Calculated properties

α-quartz SiO2 (space group P3221), As on Si's site next to a vacancy of O, charge -1, atom: O with 1 Si at 1.61 Å and 1 As at 1.83 Å, 1.8 Å from the defect by r2SCAN meta-GGA => net Bader charge on O in the ground state -1.42 e, Bader charge difference Δq of O (defective minus pristine crystal) 0.20 e